First-principles data

According to PBEsol on r²SCAN+rVV10 geometries, a shorted capacitor of polar (Pca21) Hf0.5Zr0.5O2 (001) between Ti-ended TiN(111) electrodes (8 cation planes thick, ordered alloy, rock-salt TiN strained to fit the film, abrupt single-domain model, polarization counted from cubic fluorite, with Zr in place of all the outermost cations at its top interface) (remark: not checked against measurements; electrons in the film probably pin an interface's barrier) has a ferroelectric modulation of the two-interface mean electron barrier (P↑ minus P↓) of -0.06 eV.